r2SCAN run on Nb3VAs4Te4 (space group No. 5) finished: enthalpy of formation = -0.5 eV/atom
r2SCAN run on MnRh6Al5 (space group No. 65), (010) facet, 12.6 Å film finished: work function φ = 4.9 eV
rev-vdW-DF2 run on BaSr4Ca (space group No. 123), (110) facet, 13.3 Å film (remark: doubtful: the cells may differ in a second way, such as a distortion that only some of them made, so their differences needn't come from the stated change) finished: work function φ = 2.6 eV
PBEsol run on TiO2-II (space group No. 60), Sb_Ti, 1 in 16 finished: unit cell dimension a = 4.551 Å, b-axis lattice constant = 5.511 Å, cell length c = 4.908 Å, mean dopant-site bond length (CN = 6) = 2.013 Å, volumetric strain based on volume per atom = 1.184 %
rMS-RPBEl run on A15 V3Ge finished: DOS within ~0.4 eV of EF = 1.223 states/eV per atom
r2SCAN run on Cs2VOF5 (space group I4mm), (100) surface, 6.2 Å film finished: ionization energy = 7.9 eV
PBEsol run on Ag2PdSn (space group No. 187), (11-20) facet, 9.0 Å film finished: surface energy γ = 0.7 J/m^2
PBEsol+DMFT run on MnHgC4N4S4 (space group No. 1) finished: long-time d-shell moment in the paramagnet (maximum over sites) = 4.708 μB, largest unscreened (instantaneous) d-shell local moment = 4.740 μB